Computed values

O migration by the interstitial mechanism in cubic BAs (F-43m) (path: the lowest for long-range travel, charge 0) was studied in PBEsol (remark: not checked against measurements), where its lowest principal value of the migration dipole tensor, P_saddle − ⟨P_ground⟩ with the ground state averaged over its orientations (positive when it dilates the lattice) equals -17.0 eV, its intermediate principal value of the saddle-point elastic dipole tensor relative to the orientation-averaged ground state (positive = expansive) equals -0.8 eV and its largest principal value of the saddle-point elastic dipole tensor relative to the orientationally averaged ground-state dipole tensor (positive for lattice expansion) equals 12.6 eV.

A C atom (bonded to 3 H and Al; one of 2 alike) of intact adsorbed AlMe2Cl on bare amorphous Al2O3 (coverage 0.90 per nm²) was studied in HSE06 ΔSCF on r2SCAN+rVV10 geometries (remark: not checked against measurements; one small patch, and a learned potential made the glass; at best metastable, as a reacted form is lower), where its C 1s XPS chemical shift vs. gas-phase Al(CH3)2Cl (its C bonded to 3 H and Al) equals -1.04 eV.